## pristine (111) facet of Ag, ordered monolayer of the phosphonic acid C4H11O3P (R-PO(OH)2 → RPO3* + H2, R = butyl)
BEEF-vdW on rev-vdW-DF2 geometries results
remark: not checked against measurements; a small difference, which magnifies errors
ΔE per added molecule (3.47 → 3.97 molecules/nm², ΔE < 0 favorable): 3.5 eV
ΔE per added molecule (3.97 → 4.63 molecules/nm², ΔE < 0 favorable): 1.7 eV

## amorphous SiO2 with 4.1 OH per nm², band of the bend of OH bonded to Si (mixed with the bend of OH bonded to Ru and Si; the lower in wavenumber of 2 such; one mode per cell) at the reacting site before the step O-H* + O-Ru(EtCp)* → (O)2Ru* + EtCpH (earlier: Ru(EtCp)(dmpd) binds at O-H and loses dmpd as Hdmpd; dmpd = 2,4-dimethylpentadienyl), 1.5 nm² cell
DFT-PBEsol results
remark: not checked against measurements; one small patch, and a learned potential made the glass; rough, from few k-points
total in-plane IR intensity per cell (both components added): 260 km/mol

## cubic yttrium sesquioxide, Fe substitutional on Y (Fe_Y), Y site with 6 O ligands, mean bond length 2.28 Å, net spin moment 5 μB when the charge is 0 and 4 μB when it is -1
HISS results
generalised configuration coordinate offset ΔQ between the 0 and -1 charge states: 1.91 amu^½ Å
ΔR_max between charge states 0 and -1: 0.18 Å

## vacancy of In beside an adatom of H in free-standing monolayer InSe
r2SCAN+rVV10 + spin-orbit coupling results
remark: one charge is never the lowest in HSE06 (negative U); a lower state was found; such values missed their lab check
(+2/+1) charge transition level above the VBM: -0.10 eV
(+2/+1) charge transition level below the CBM: 2.15 eV
Fermi-level position of the +2/+1 charge-state transition, with the vacuum level as zero: -6.34 eV

## amorphous WO3, reaction W-O + H2O → W-OH + H-O of one molecule with one W-O bond, at one 2.06 Å bond picked for a low transition state, with the attacked W bonded to 6 O, and the leaving O to 2 W at an angle of 105° to the bond, in the product
r2SCAN+rVV10 results
remark: a learned potential made the glass; other bonds change too; its cells are open ones, with large voids; the molecule falls apart with no barrier
d(W–O) between the attacked and leaving atoms: 3.44 Å
internuclear distance r between the attacked tungsten and the oxygen of the attacking molecule: 1.96 Å
d(O_molecule–H_transferred): 1.45 Å
d(O_leaving–H_transferred): 1.03 Å

## Co (cobalt metal) (space group Fm-3m), Mn-N pair (Mn on Co's site and interstitial N), 108-site supercell, pair separation 1.91 Å, 4 common host neighbors, N coordinated by 5 Co
DFT-r2SCAN results
relaxation volume change ΔV_rel on pairing: -0.1 Å3
maximum host-atom displacement: 0.13 Å
Mn Bader charge: 0.63 e
closest Mn-Co contact: 2.48 Å
distance of the manganese atom from its nominal lattice position: 0.10 Å
N Bader charge: -1.25 e

## monoclinic ZrO2 (space group P21/c), N on O's site next to N on O's site, charge -1, spin 1/2, on the O site with 4 Zr at a mean 2.21 Å and the O site with 4 Zr at a mean 2.21 Å, about Ci symmetry, nucleus: O with 4 Zr at 2.15 to 2.30 Å, 2.79 Å from the atom with the most spin, mean of 2 alike
DFT-HSE06 results
remark: this charge is never the stable one
isotropic ¹⁷O hyperfine constant A_iso: -3.40 MHz
uniaxial hyperfine constant b of the oxygen-17 nucleus (A∥ = a + 2b): -2.38 MHz
net spin within the atom's Voronoi cell: 0.014 electrons
PAW-sphere p spin population of the atom: 0.011 electrons

## 2H-aluminium nitride, S-Li pair (S_N–Li_Al), charge +1, spin 1, about Cs symmetry, nucleus: Li with 4 N at 1.87 to 2.34 Å, 1 S at 2.27 Å and 1 Al at 2.55 Å, part of the defect, 2.1 Å from the atom with the most spin
DD-PBE0 on HSE06 geometries results
⁷Li isotropic hyperfine coupling constant: 10.1 MHz
anisotropic ⁷Li hyperfine constant b (A∥ = a + 2b): 2.03 MHz
e²qQ/h for ⁷Li: 0.31 MHz
net spin within the atom's Voronoi cell: 0.063 electrons

## Al2O3 on In-terminated InP(001), In atom (bonded to 2 O at 2.09 to 2.25 Å and 2 P at 2.52 to 2.60 Å; 0.0 Å from the defect's centre; 0.6 Å into the InP from the interface) at an In dangling bond (backed by two P and one O) (charge +1; 0.6 Å into the InP from the interface) in a stack
PBEsol ΔSCF on HSE06 geometries results
remark: atoms' shifts narrowly missed their lab check; one small model of the interface; the defect has rebonded away from its first site
In 3d core-level shift (CLS) from the mean binding energy inside the InP in the absence of the defect: 0.53 eV
In 3d binding energy shift due to initial-state effects, relative to the line averaged over the InP interior before the defect is introduced: 0.23 eV
In 3d core-level shift due to final-state screening, measured from the interior average of the InP with the defect absent: 0.30 eV

## amorphous oxide with a metal composition of In:Ga:Zn = 4:1:1, In atom (with a share of the trapped electrons; neighbours O at 2.06, 2.15 and 2.15 Å; nearest metal In at 2.74 Å; 4.9 Å from the defect) at interstitial H (charge -1; as a hydroxyl; nearest metals Zn at 2.5 Å, In at 2.5 Å, In at 2.7 Å, In at 2.8 Å and In at 3.0 Å)
DFT-r2SCAN results
remark: a learned potential made the glass; metals trap two of the electrons, and in HSE06 such forms are almost never as stable as charge +1; includes a lasting rearrangement of the glass
Δn_s in the atomic sphere relative to the same atom without the defect: 0.13

## GaN(0001) with an Cl to top-Ga ratio of 3:4, one impact of a neutral 35 eV Ar atom, polar angle 0°, aim offset 0.1 Å from the middle of the largest open gap between the top atoms, incoming line 0.89 Å from Ga (0.1 Å below top) and 0.96 Å from N (0.7 Å below top), 0 K substrate, depths below the host's highest atom, negative above it
r2SCAN molecular dynamics results
remark: one trajectory, not a mean
kinetic energy of the target slab 33.3 fs into the simulation: 4.88 eV
kinetic energy of the target slab 65 fs into the simulation: 15.80 eV
kinetic energy of the target slab 123.8 fs into the simulation: 9.18 eV
kinetic energy of the target slab 181.5 fs into the simulation: 13.56 eV
kinetic energy of the target slab 219.3 fs into the simulation: 15.33 eV
kinetic energy of the target slab 260.6 fs into the simulation: 13.02 eV

## a shorted capacitor of tetragonal (P4mm) PbZr0.5Ti0.5O3 (001) between Ir(001) electrodes, 16 cation planes thick, ending in (Zr,Ti)O2 below and PbO above, ordered alloy, fcc Ir strained to fit the film, abrupt single-domain model, polarized away from the top interface
TASK on r2SCAN+rVV10 geometries results
remark: the same calculation in HSE06 missed its lab check; a band edge is near the Fermi level in r2SCAN+rVV10, so carriers may spill into the film
φ_Bn at the interface where P points from the electrode into the film: 1.77 eV
electron barrier Φ_e at the interface with positive bound polarization charge: 0.39 eV
hole SBH at the interface on the tail side of the polarization vector: 1.66 eV
Φ_p (P pointing toward the interface): 3.03 eV